DFT results

CoFe in Cmmm, -3% biaxial strain in the (001) plane, other dimensions held by revPBE → density of states within about 0.2 eV of the Fermi energy 0.801 states/eV per atom, degree of spin polarisation around EF -61.52 %, largest local spin magnetic moment μ_spin 2.609 μ_B, E(ε) − E(0) 33.15 meV/atom, ⟨σ∥⟩ (tension positive) -15.39 GPa [measured: unstrained CoFe (ordered CsCl type, Pm-3m): ordered moment = 3.05 μB (for Fe, approximate)]
LiTl3Ga3Bi in P4mm, +2.4% shear strain between [110] and [001] by PBE+D3 (remark: doubtful) → density of states within about 0.2 eV of the Fermi energy 0.264 states/eV per atom
Ti3CrN4 in Pm-3m by vdW-DF-C09 → density of states within about 0.2 eV of the Fermi energy 0.387 states/eV per atom, degree of spin polarisation around EF -4.02 %, largest local spin magnetic moment μ_spin 2.094 μ_B
Zr2Nb3N5 in R-3m by PBE → density of states within about 0.2 eV of the Fermi energy 0.436 states/eV per atom
Pd5NiGe3 in Amm2 by r²SCAN → density of states within about 0.2 eV of the Fermi energy 0.233 states/eV per atom
ordered PdNiGe0.5Si1.5 in Pm, +1% biaxial strain in the (001) plane by AM05 → density of states within about 0.2 eV of the Fermi energy 0.299 states/eV per atom, E(ε) − E(0) 1.745 meV/atom, ⟨σ∥⟩ (tension positive) 2.081 GPa
MoVN2 in Pmm2, on the lattice of NbVN2 by WC → density of states within about 0.2 eV of the Fermi energy 0.509 states/eV per atom, mean magnitude of the group velocity on the Fermi surface 3.574 10⁵ m/s
platinum ditelluride in P-3m1 by PBE+D3(BJ) → density of states within about 0.2 eV of the Fermi energy 0.420 states/eV per atom, mean magnitude of the group velocity on the Fermi surface 5.906 10⁵ m/s, shear modulus (VRH average) 42.54 GPa, aggregate Young's modulus Y (VRH) 106.8 GPa, second-order elastic constant C11 164.7 GPa, second-order elastic constant C12 53.44 GPa
CoNiAl2 in Pmm2, +1% uniaxial strain along [001], other dimensions held by SCAN → density of states within about 0.2 eV of the Fermi energy 0.520 states/eV per atom, mean magnitude of the group velocity on the Fermi surface 3.631 10⁵ m/s
TiTaC2 in R-3m, +1% uniaxial strain along [0001] by PBEsol → density of states within about 0.2 eV of the Fermi energy 0.299 states/eV per atom, mean magnitude of the group velocity on the Fermi surface 6.759 10⁵ m/s, E(ε) − E(0) 1.484 meV/atom, uniaxial stress (tension positive) 4.648 GPa
NbSnO4 in Cmmm, at 3 GPa by PBEsol → density of states within about 0.2 eV of the Fermi energy 0.267 states/eV per atom
TiMoN2 in P-6m2, at 9 GPa by r²SCAN → density of states within about 0.2 eV of the Fermi energy 0.279 states/eV per atom, mean magnitude of the group velocity on the Fermi surface 2.233 10⁵ m/s
rock salt hafnium carbide, -3% biaxial strain in the (110) plane by PBE+SOC → density of states within about 0.2 eV of the Fermi energy 0.134 states/eV per atom
Ni4GeSi3 in Pm, +2% uniaxial strain along [010], other dimensions held by r²SCAN → density of states within about 0.2 eV of the Fermi energy 0.254 states/eV per atom
ordered Ta0.5Nb0.5SeTe in P3m1 by r²SCAN → density of states within about 0.2 eV of the Fermi energy 0.890 states/eV per atom
TiNbCo4 in F-43m, -1.5% biaxial strain in the (110) plane by revPBE → density of states within about 0.2 eV of the Fermi energy 1.474 states/eV per atom
LaPd2Si3 in P6/mmm, on the lattice of LaPd2Ga3 by PBEsol → density of states within about 0.2 eV of the Fermi energy 0.423 states/eV per atom
In2F in P-3m1 by LDA (VWN) → density of states within about 0.2 eV of the Fermi energy 0.263 states/eV per atom, mean magnitude of the group velocity on the Fermi surface 10.72 10⁵ m/s
Ba2HfReO6 in P4/mmm, +1.12% shear strain between [110] and [001] by PBEsol → density of states within about 0.2 eV of the Fermi energy 0.264 states/eV per atom
WMoN in I4_1md by PBEsol → density of states within about 0.2 eV of the Fermi energy 0.627 states/eV per atom
Fe4N in P-43m by LDA → density of states within about 0.2 eV of the Fermi energy 1.063 states/eV per atom, degree of spin polarisation around EF -51.22 %, largest local spin magnetic moment μ_spin 2.280 μ_B [measured: Fe4N (perovskite type, Pm-3m): ordered moment = 3 μB (for Fe, Fe(e) site)]
Ca3BaO in Pm-3m by PBEsol → density of states within about 0.2 eV of the Fermi energy 0.670 states/eV per atom, second-order elastic constant C11 24.44 GPa, second-order elastic constant C12 27.54 GPa, second-order elastic constant C44 22.46 GPa
Na5Sr2Bi3 in I4/mmm by PBEsol → density of states within about 0.2 eV of the Fermi energy 0.026 states/eV per atom
Ti2NbN3 in Immm by PBE → density of states within about 0.2 eV of the Fermi energy 0.428 states/eV per atom